Computed values

formula, space group, theory, remark, CdZnO2–MgZnO2 mixing energy (P-4m2 endmembers as reference) [meV per atom]
tetragonal MgCdZn2O4, I-42m, HSE, doubtful: it includes the strain energy of another functional's geometry, -0.749